Computed values

When Sn4Ge5Si5 [R3m] (-1% biaxial strain in the (0001) plane) is calculated with PET-OMat-S (machine-learned potential), the volume is 25.5 Å³/atom.